Computed values

AlB2N2P (space group P3m1, no. 156) by OFR2 => median energy of optical excitations 7.473 eV
Sr2PdAl (space group R3m) by hybrid DFT (HSE06) => Debye temperature derived from elastic moduli 123.1 K
Cd2HgTe3 (space group P3m1, no. 156) by DFT (LDA) => volume 32.8 Å³ per atom
Au9CuNi2 (space group Cmmm, no. 65) by r2SCAN+rVV10 => electronic DOS in a window of about ±0.4 eV centered on the Fermi energy 0.519 states/eV per atom